First-principles data

According to r²SCAN+rVV10, a shorted FeCAP made of (001)-oriented Pca21 Hf0.5Zr0.5O2 and (111)-oriented, titanium-terminated TiN electrodes (8 cation planes thick, ordered alloy, rock-salt TiN strained to fit the film, abrupt single-domain model, polarization counted from cubic fluorite, with Al in place of the metal of the electrode's first plane at its top interface, at the bottom electrode) (remark: this method missed its lab check; includes any change in the interface's bonding) has an effective screening length of 0.056 Å.